Calculations on Mg+W co-substituted GaN in the zinc blende structure (cation site fractions: Mg 12.5%, W 4.17%) (stress-free, one quasi-random Ga40Mg6W2N48 cell) with r²SCAN+rVV10 yield an effective coordination number of Ga of 3.9, a mean bond length of Ga of 1.945 Å, an effective coordination number of Mg of 3.9, a mean bond length of Mg of 2.035 Å, an effective coordination number of W of 4.0 and a mean bond length of W of 1.872 Å.

Calculations on (Ca, Ge) co-doped layered hexagonal GaN with 12.5% Ca and 12.5% Ge on the cation sites, layers held flat (stress-free, one quasi-random Ga36Ca6Ge6N48 cell) with r²SCAN+rVV10 yield an effective coordination number of Ga of 3.7, a mean bond length of Ga of 1.967 Å, an effective coordination number of Ge of 4.2, a mean bond length of Ge of 1.938 Å, an effective coordination number of Ca of 4.7 and a mean bond length of Ca of 2.265 Å.

Calculations on Be+Ge co-substituted GaN in the zinc blende structure (cation site fractions: Be 25%, Ge 25%) (stress-free, one quasi-random Ga24Be12Ge12N48 cell) with r²SCAN+rVV10 yield an effective coordination number of Ga of 3.9, a mean bond length of Ga of 1.931 Å, an effective coordination number of Ge of 4.0, a mean bond length of Ge of 1.865 Å, an effective coordination number of Be of 3.8 and a mean bond length of Be of 1.789 Å.